{"compound": "cubic MnNiBe2", "space_group": "Fm-3m", "method": "r2SCAN meta-GGA", "magnetic moment [μB/atom]": 0.83}
{"compound": "tetragonal Mg2ZnF6", "space_group": "P4_2/mnm", "method": "r2SCAN meta-GGA", "magnetic moment [μB/atom]": 0.00}